Calculated properties

We ran r²SCAN on Cl occupying the oxygen site in underdense a-InGaZnO4 (ρ = 5.53 g cm⁻³) (remark: a learned potential made the glass; not checked against measurements; the sites that gave a value needn't be typical) and found that its σ(ΔE_rxn) over sites for filling V_O from ½Cl2 (q = 0 → +1, E_F = E_C) is 0.40 eV and its σ(ΔE_rxn) over sites for filling V_O from ½Cl2 (q = +2 → +1, E_F = E_C) is 0.64 eV.
When the band of the Si-O stretch of O bonded to Hf and Si (mixed with the Hf-O stretch of O bonded to Hf and Si; motion of the slab's own bonds; one mode per cell) at the reacting site after the step O-Hf(C5H5)(NMe2)2* → O-HfH(C5H5)(NMe2)* + MeN=CH2 (earlier: HfCp(NMe2)3 binds at O-H and loses NMe2 as HNMe2) on α-cristobalite SiO2(101) with 4.9 single silanols per nm² (1.6 nm² cell) is calculated with rev-vdW-DF2 (remark: the product may have lower forms), the average bond length for the stretching mode is 1.619 Å.